First-principles data

Calculations on BaPd<sub>2</sub>Bi [Pnma, no. 62] with DFT (r2SCAN) yield a ΔE<sub>f</sub> of -0.68 eV per atom.

Calculations on Sc3Mg2 [Cmcm] with r2SCAN+rVV10 yield a ΔE<sub>f</sub> of -0.02 eV per atom.

Calculations on In<sub>31</sub>SbSe<sub>32</sub>S<sub>16</sub> [Cm, no. 8] with HSEsol yield a ΔE<sub>f</sub> of -0.58 eV per atom.

With DFT (r2SCAN), we obtain for Ta<sub>2</sub>Se [P4/nmm, no. 129] a ΔE<sub>f</sub> of -0.53 eV per atom.